{"formula": "zinc-blende ZnTe", "case": "Ni substitutional on Zn", "xc": "DFT-HSE06", "charge-state transition level (0/−1) referenced to the VBM [eV]": 1.05, "charge-state transition level (0/−1) under the CBM [eV]": 1.27}
{"formula": "γ-germanium nitride", "case": "vacancy on the N sublattice", "xc": "DFT-HSE06", "charge-state transition level (0/−1) referenced to the VBM [eV]": 3.00, "charge-state transition level (0/−1) under the CBM [eV]": 0.44}
{"formula": "monoclinic HZO", "sg": "#7", "case": "La substitutional on Hf, modeled as an ordered alloy", "xc": "PBE0", "charge-state transition level (0/−1) referenced to the VBM [eV]": 1.11}
{"formula": "rhombohedral Al1 B3 Ba3 O9", "sg": "#148", "case": "Si substitutional on B", "xc": "DFT-HSE06", "charge-state transition level (+1/−1) referenced to the VBM [eV]": 4.85, "charge-state transition level (+1/−1) under the CBM [eV]": 1.49}